Computed values

Calculations on Pd-site Y in In₃Pd₂ in P3̄m1, trigonal (8.33% Y-doped) with GGA-PBEsol yield a density of states within about 0.4 eV of the Fermi energy of 0.337 states/eV per atom.
Calculations on B₅CMo₄Sc₄ in P1, triclinic with r2SCAN meta-GGA yield a density of 5.340 g/cm3, a mean nearest-neighbor separation of 2.181 Å, a cell length a of 5.785 Å, a b of 6.457 Å, a unit cell dimension c of 6.460 Å and an average bond length from C to its 2 closest atoms of 2.064 Å.
Calculations on a neutral Cd-on-Zn antisite in CdZn2STe2 in C222 (24-atom cell, from the pure elements) with GGA-PBEsol yield a formation enthalpy of 0.01 eV.
Calculations on a neutral missing Mn atom in BaMg₂MnSe₄ in P2₁/m, monoclinic (periodic cell with 32 atoms) with r2SCAN meta-GGA (remark: doubtful: the moment doesn't fit the electron count, so bands are partly filled on this k-mesh) yield a net μ_spin per cell of 4.255 Bohr magnetons and a maximum spin magnetic moment on a single atom of 4.025 Bohr magnetons.
Calculations on MgPb₃S₄ in R3̄m, rhombohedral with PET-MAD-S 1.6 (machine-learned potential) yield an incompressibility of 60 GPa.
With HSE06 hybrid DFT, we obtain for HgS₃Zn₂(010) surface in Fdd2, orthorhombic (film 11.7 angstroms in thickness) a calculated minimum vertical band gap of 2.548 eV.
With PBEsol+SOC, we obtain for GeMnZr(010) surface in Pnma, orthorhombic (film 3.7 angstroms in thickness) a density of states within about 0.2 eV of the Fermi energy of 0.984 states/eV per atom, a maximum spin magnetic moment on a single atom of 3.169 Bohr magnetons and a maximum magnitude of the site-projected orbital moment of 0.016 Bohr magnetons.
Calculations on CuRh₃ in P6̄m2, hexagonal with PET-MAD-S 1.6 (machine-learned potential) yield a formation enthalpy of 0.04 eV/atom.
Calculations on a neutral N interstitial in As₃Cu₄GeSr₂ in P4̄m2, tetragonal (periodic cell with 30 atoms) with r2SCAN meta-GGA yield a maximum displacement of a host atom from its unrelaxed position of 0.328 Å.
Calculations on Mo₄W₃ in I4/mmm, tetragonal with HISS yield a density of states within about 0.4 eV of the Fermi energy of 0.356 states/eV per atom.
Calculations on Fe₂MnNi(100) surface in I4/mmm, tetragonal (film 3.5 angstroms in thickness) with BEEF-vdW yield a calculated band gap of 0.00 eV.
With r2SCAN meta-GGA, we obtain for Fe-site Zn (site 2 of 3) in CoFe₅Ni₄ in P4/mmm, tetragonal (20% Zn-doped) a density of states within about 0.4 eV of the Fermi energy of 0.625 states/eV per atom, a spin polarization near the Fermi level of -55.22 %, a net μ_spin per cell of 15.42 Bohr magnetons and a maximum spin magnetic moment on a single atom of 2.980 Bohr magnetons.
With r2SCAN meta-GGA, we obtain for AsCuSr(112̄0) surface in P6₃/mmc, hexagonal (film 4.2 angstroms in thickness) a calculated band gap of 1.08 eV.
Calculations on Cu-site Pd in CuMoO₄-III (substitution level 1/4) with HSE06 hybrid DFT (remark: not the ground state; doubtful: it includes the strain energy of another functional's geometry) yield a substitution energy of 0.81 eV.
Calculations on NiSn(112̄0) surface in P6₃/mmc, hexagonal (film 13.7 angstroms in thickness) with r2SCAN+rVV10 yield a γ_surf of 1.61 J/m2.
Calculations on C₃Ge₃Pb₃Sn in R3m, rhombohedral with DFT-LDA yield a density of states within about 0.4 eV of the Fermi energy of 0.386 states/eV per atom.
With HSE06 hybrid DFT, we obtain for Cu2AlFeS4 in I-4 (remark: doubtful: it includes the strain energy of another functional's geometry) a formation enthalpy of -0.74 eV/atom.
Calculations on Cl₂F₂Fr₂Hg(100) surface in I4/mmm, tetragonal (film 9.9 angstroms in thickness) with optPBE-vdW yield an ionization potential (IP) of 5.64 eV.
Calculations on Ba₂MgSn₆(112̄0) surface in P3̄m1, trigonal (film 10.4 angstroms in thickness) with v2-sregTM yield a density of states within about 0.2 eV of the Fermi energy of 0.428 states/eV per atom.
With r2SCAN meta-GGA, we obtain for Rh2CoSe6 in C2/m a density of states within about 0.2 eV of the Fermi energy of 0.292 states/eV per atom, a polycrystalline shear modulus in the Voigt-Reuss-Hill approximation of 57.63 GPa, a Hill-averaged Young's modulus of 145.7 GPa, a polycrystalline Poisson's ratio ν (Hill average) of 0.264, a polycrystalline longitudinal sound velocity of 4.939 km s⁻¹ and a polycrystalline shear wave velocity of 2.796 km s⁻¹.
Calculations on As₂GaIn₃N₂(010) surface in Cm, monoclinic (film 5.7 angstroms in thickness) with r2SCAN meta-GGA yield an electron affinity (EA) of 4.37 eV.
With HSE06 hybrid DFT, we obtain for Sn-site Nb in Ca₂O₄Sn in Pbam, orthorhombic (substitution level 1/4) a calculated width of the largest electronic gap close to EF of 2.942 eV, a calculated HOMO-LUMO energy gap ΔEHL of 1.268 eV, a net μ_spin per cell of 1 Bohr magnetons and a maximum spin magnetic moment on a single atom of 0.738 Bohr magnetons. In experiments on undoped Ca2O4Sn (Pbam), the band gap is 5.05 eV.
With GGA-PBEsol, we obtain for Ir₄NiPd₄ in Imm2, orthorhombic an atomic volume of 13.9 Å³ per atom.
Calculations on a neutral missing O atom (site 4 of 5) in NbO₁₂Ti₅ in C2/m, monoclinic (periodic cell with 36 atoms) with HSE06 hybrid DFT yield a density of states within about 0.4 eV of the Fermi energy of 0.313 states/eV per atom.
With GGA-PBEsol, we obtain for RuPdSb in F-43m an incompressibility of 167 GPa.
With HSE06 hybrid DFT, we obtain for CoGeTe in Pbca, orthorhombic a calculated width of the largest electronic gap close to EF of 0.823 eV and a calculated HOMO-LUMO energy gap ΔEHL of 0.823 eV. Experimentally, it has a band gap of 0.6 eV (orthorhombic, approximate).
Calculations on a neutral missing Br atom (5-fold site) in Br₅GaK₄ in I4, tetragonal (periodic cell with 30 atoms) with GGA-PBEsol yield a net μ_spin per cell of 1 Bohr magnetons and a maximum spin magnetic moment on a single atom of 0.269 Bohr magnetons.
Calculations on cubic spinel CdIn₂O₄ with HSE06 hybrid DFT yield a polycrystalline shear modulus in the Voigt-Reuss-Hill approximation of 51.85 GPa, a Hill-averaged Young's modulus of 139.3 GPa, a second-order elastic constant C11 of 193.8 GPa, a second-order elastic constant C12 of 125.2 GPa, a second-order elastic constant C44 of 68.45 GPa and a polycrystalline Poisson's ratio ν (Hill average) of 0.343.
With DFT-LDA, we obtain for S-site N (site 6 of 10) in S₁₀Sn₂Ti₂Zr in P3m1, trigonal (substitution level 1/30) (remark: doubtful: it includes the strain energy of another functional's geometry) a substitution energy of 2.47 eV.
Calculations on Al-site Cd in Al₃Pt₂Y in P6/mmm, hexagonal (substitution level 1/18) with GGA-PBEsol yield a density of states within about 0.4 eV of the Fermi energy of 0.403 states/eV per atom.
With HSE06 hybrid DFT, we obtain for Ni₅Pd(101̄0) surface in P3̄m1, trigonal (film 11.0 angstroms in thickness) a workfunction of 4.36 eV.
Calculations on CoRh₂Sn(100) surface in I4/mmm, tetragonal (film 6.0 angstroms in thickness) with GGA-PBEsol yield a density of states within about 0.2 eV of the Fermi energy of 1.403 states/eV per atom, a spin polarization near the Fermi level of -55.82 % and a maximum spin magnetic moment on a single atom of 1.834 Bohr magnetons.